Computed values

Formula & System & Functional & Remark & ΔE$_{tot}$ w.r.t. the rutile-type phase [meV per formula unit] \\
\hline
α-PbO2-type TiO2 with 4 Hf for Ti in 8 formula units & one quasi-random cell, stress-free & PBEsol & the same calculation in r2SCAN+rVV10 missed its lab check; these methods wrongly put other TiO2 phases below rutile; the α-PbO2-type cell's phonons weren't tested & -59.7 \\
Al/Cl co-substituted TiO$_2$ (α-PbO$_2$ type, 16 f.u., 1 Al replacing Ti and 1 Cl replacing O) & lowest arrangement found, stress-free & HSE06 on r2SCAN+rVV10 geometries & the same calculation in r2SCAN+rVV10 missed its lab check; the rutile cell can't hold a distortion that may lower it; these methods wrongly put other TiO2 phases below rutile; the α-PbO2-type cell's phonons weren't tested & 17.0 \\
anatase TiO2 with 1 Mg for Ti and 1 O vacancy in 16 formula units & lowest arrangement found, stress-free & r2SCAN+rVV10 & this method missed its lab check; these methods wrongly put other TiO2 phases below rutile & 13.4 \\
brookite (TiO$_2$)_16 cell with 1 O missing and 2 Dy occupying Ti positions & lowest arrangement found, stress-free & HSE06 on r2SCAN+rVV10 geometries & the same calculation in r2SCAN+rVV10 missed its lab check; the rutile cell is partly reconstructed; the rutile cell can't hold a distortion that may lower it; the brookite cell is partly reconstructed; these methods wrongly put other TiO2 phases below rutile; the brookite cell's phonons weren't tested & -67.8 \\
brookite TiO2 with 2 Al for Ti and 1 O vacancy in 8 formula units & lowest arrangement found, stress-free & r2SCAN+rVV10 & this method missed its lab check; a lower form of the rutile cell exists; a lower form of the brookite cell exists; these methods wrongly put other TiO2 phases below rutile; the brookite cell's phonons weren't tested & -20.8 \\
Al/Cl co-substituted TiO$_2$ (α-PbO$_2$ type, 8 f.u., 1 Al replacing Ti and 1 Cl replacing O) & lowest arrangement found, stress-free & r2SCAN+rVV10 & this method missed its lab check; these methods wrongly put other TiO2 phases below rutile; the α-PbO2-type cell's phonons weren't tested & -7.5 \\
anatase TiO2 with 2 In for Ti and 2 Sb for Ti in 8 formula units & lowest arrangement found, stress-free & LDA & the same calculation in r2SCAN+rVV10 missed its lab check; these methods wrongly put other TiO2 phases below rutile & 102.2 \\
anatase TiO2 with 1 Sc for Ti and 1 F for O in 8 formula units & lowest arrangement found, stress-free & HSE06 on r2SCAN+rVV10 geometries & the same calculation in r2SCAN+rVV10 missed its lab check; these methods wrongly put other TiO2 phases below rutile & -68.3 \\